formula  space group  system  theory  result
PdNb2Te5Se  Cm  -  r2SCAN+rVV10  near-Fermi-level density of states (DOS, window half-width ≈ 0.4 eV) 0.271 states/eV per atom; excess enthalpy over a mechanical mixture of C2/m PdNb2Se6 and C2/m PdNb2Te6 6.815 meV per atom
Ca3Pd(010)  Pnma  9.6 Å film  DFT (PBEsol)  work function φ 2.71 eV
W3ReSe4Te4  Imm2  -  r2SCAN+D3(BJ)  B0 43 GPa
NaTePO5  P-1  -  LC-ωPBE  optical absorption threshold at 10 per micron 10.55 eV; power reflection coefficient at 589 nm 5.036 %; real part of the complex refractive index at 589 nm 1.579; 589 nm extinction coefficient 0.000; real part of the complex refractive index at 193 nm 1.669; 193 nm extinction coefficient 0.000